Computed values

In$_5$As$_3$Sb$_2$ (space group C2/m), neutral H interstitial, 30-atom cell | PBEsol | electronic density of states near the Fermi level (within about 0.4 eV) 0.481 states/eV per atom
Ta$_2$SnO$_6$ (space group C2/m), (010) surface, 5.8 Å film | HISS | conduction band minimum below the vacuum level 2.6 eV